Computed values

| formula | case | functional | remark | result |
|---|---|---|---|---|
| bis(hexafluoroacetylacetonato)palladium adsorbed on α-cristobalite SiO2(101) with 4.9 single silanols per nm² | coverage 0.61 per nm², intact | rev-vdW-DF2//r2SCAN+rVV10 | the same calculation in r2SCAN+rVV10 missed its lab check | electronic adsorption energy ΔE_ads, exothermic negative -0.96 eV |
| GaCl₃ on the bare NiAl(110) surface | 1.08 intact molecules per nm² | rev-vdW-DF2 | the same calculation in r2SCAN+rVV10 missed its lab check; counts from the monomer, though the vapour can be largely dimers; at best metastable, as a reacted form is lower in r2SCAN+rVV10 | electronic adsorption energy ΔE_ads, exothermic negative -2.07 eV |
| NbCp(CO)4 adsorbed on Si-terminated NbSi2(10-12) | - | RPBE//rev-vdW-DF2 | the same calculation in rev-vdW-DF2 missed its lab check; some starts fell apart, so it may be short-lived | adsorbate binding energy (negative = attractive) 0.58 eV; formation energy (reference phases: Nb(s), CH₄(g), H₂O(g), H₂(g)) 14.50 eV |
| tBuOH adsorbed on bare Cu(111) | coverage 1.14 per nm², intact | rev-vdW-DF2 | the same calculation in r2SCAN+rVV10 missed its lab check | electronic adsorption energy ΔE_ads, exothermic negative -0.56 eV |
| SiH2(NEt2)2 adsorbed on Si(100)-(2×1), with one F on each dimer atom | 0.42 intact molecules per nm² | ωB97M-V//r2SCAN+rVV10 | not checked against measurements | electronic adsorption energy ΔE_ads, exothermic negative -0.69 eV |
| 1,2,4-triazole adsorbed on β-Si3N4(0001) with 6.0 F and 6.0 NH per nm² | coverage 0.67 per nm², intact | ωB97M-V//r2SCAN+rVV10 | not checked against measurements | electronic adsorption energy ΔE_ads, exothermic negative -0.59 eV |
| SiH3(NMe2) adsorbed on Ge(100)-(2×1), with one H on each dimer atom | 0.78 intact molecules per nm² | rev-vdW-DF2//r2SCAN+rVV10 | not checked against measurements | electronic adsorption energy ΔE_ads, exothermic negative -0.33 eV |
| HCl adsorbed on bare Ir(111) | coverage 0.98 per nm², intact | rev-vdW-DF2 | the same calculation in r2SCAN+rVV10 missed its lab check; at best metastable, as a reacted form is lower in r2SCAN+rVV10 | electronic adsorption energy ΔE_ads, exothermic negative -0.24 eV |
| hexafluoroacetylacetone (enol) adsorbed on fluorinated α-Al2O3(0001), with 15.3 bridging F per nm² | coverage 0.73 per nm², intact | r2SCAN+rVV10 | not checked against measurements | electronic adsorption energy ΔE_ads, exothermic negative -0.57 eV |
| MoO₂I on tetragonal MoSi₂(112) with Si termination | - | r2SCAN+rVV10//rev-vdW-DF2 | the same calculation in rev-vdW-DF2 missed its lab check; the surface itself rearranges | adsorbate binding energy (negative = attractive) -5.44 eV; formation energy (reference phases: Mo(s), HI(g), H₂O(g), H₂(g)) -3.53 eV |
| CoCp2 adsorbed on amorphous InGaZnO4 with 6.9 OH per nm² | 0.86 intact molecules per nm² | rev-vdW-DF2//r2SCAN+rVV10 | not checked against measurements; the gap nearly closes, so it's sensitive to the cell and method; one small patch, and a learned potential made the glass; the surface is metastable, as it has a lower form | electronic adsorption energy ΔE_ads, exothermic negative -1.07 eV |
| SiH4 adsorbed on hydroxylated anatase TiO2(001), with 4.7 terminal OH per nm² | coverage 0.78 per nm², intact | r2SCAN+rVV10 | not checked against measurements; the real surface's reconstruction is left out | electronic adsorption energy ΔE_ads, exothermic negative -0.26 eV |